Compound	System	Theory	Remark	Result
SiH2I on the Si-terminated (10-12) surface of NbSi2 precovered with 6.5 Br/nm²	surface cell area 1.53 nm²	rev-vdW-DF2	the surface itself rearranges; the layer rearranges into a higher form than its reference, and a lower one may exist	shortest bond from adsorbate Si to surface Si 2.37 Å; longest Si-H bond length within the adsorbate 1.50 Å; Si-I bond length within the adsorbate 2.48 Å
SiH3 on the Si-terminated (110) surface of Mo3Si precovered with 4.4 Cl/nm²	surface cell area 1.35 nm²	rev-vdW-DF2	-	shortest bond from adsorbate Si to surface Si 2.33 Å; shortest bond from adsorbate Si to surface Mo 2.48 Å; shortest bond from adsorbate H to surface Mo 1.78 Å; longest Si-H bond length within the adsorbate 1.85 Å
SiH3 adsorbed on Si-terminated IrSi(011) (axes b < a < c) precovered with 15.3 Si per nm²	1.57 nm² cell	rev-vdW-DF2	the layer is metastable	shortest bond from adsorbate Si to surface Si 2.35 Å; longest Si-H bond length within the adsorbate 1.50 Å
SiHCl2 adsorbed on Si-terminated PtSi(011) (axes b < a < c) precovered with 3.8 CH3 per nm²	surface cell area 1.58 nm²	rev-vdW-DF2	-	shortest bond from adsorbate Si to surface Si 2.35 Å; Cl-Si bond length within the adsorbate 2.08 Å; Si-H bond length within the adsorbate 1.49 Å
SiH3 adsorbed on Si-terminated tetragonal WSi2(112) precovered with 14.5 O per nm²	1.24 nm² cell	rev-vdW-DF2	the surface itself rearranges; the layer has a lower arrangement that the search missed; may include a further rebuilding of the surface	shortest bond from adsorbate Si to surface Si 2.37 Å; longest Si-H bond length within the adsorbate 1.50 Å